DFT results

crystal; symmetry; system; theory; result; lab value
θ-Al₂O₃; -; (100)-oriented surface, 17.4 Å thin film; DFT-LDA; E_vac − E_CBM 2.50 eV; Al2O3 (phase not stated): electron affinity 1.35 eV
PdPt7Se8; Pm; -; DFT (PBEsol); ΔEf -0.29 eV per atom; -
TiWN; P3m1; (112̄0)-oriented surface, 4.5 Å thin film; DFT (PBE); near-Fermi-level density of states (DOS, window half-width ≈ 0.2 eV) 0.670 states/eV per atom; -
HfSn3O8; P2/m; N substituting for O (site 3 of 4), 6.25% N; DFT (PBE); "a-axis length 4.856 angstrom; b-axis lattice constant 3.238 angstrom; lattice parameter c 9.709 angstrom; ⟨dNN⟩ (dopant site, 3-fold coordination) 2.133 angstrom; volume change per atom 0.996 %"; -
NaH₄AsO₅; P2₁/m; -; HSE06 hybrid DFT; calculated band gap 5.93 eV; -
Pt₂AgZn; P4/mmm; (110)-oriented surface, 4.0 Å thin film; r2SCAN meta-GGA; calculated band gap 0.00 eV; -
2H-WSe2; P63/mmc; S substituting for Se, 1 in 16; MACE-MPA-0+D3(BJ) (machine-learned potential); substitutional energy -0.52 eV; -
LiAlPI; R3m; Hg_{Li}, 1/7 substitution; PET-MAD-S 1.6 (machine-learned potential); substitutional energy 0.16 eV; -